[r²SCAN] As2 Ba1 Mg1 Sr1 in Cmc21, at p = 2 GPa: d_max from Sr to its first coordination shell = 3.318 angstrom, relative change in volume ΔV/V0 = -4.591 %